Q: What does r2SCAN give for La3NiZn [C2/m]?
A: The elastic constant C44 is 9.2 GPa, the elastic constant C55 is 17.0 GPa, the elastic constant C66 is 4.7 GPa, the elastic constant C15 is -3.2 GPa, the elastic constant C25 is -2.0 GPa and the elastic constant C35 is 7.6 GPa.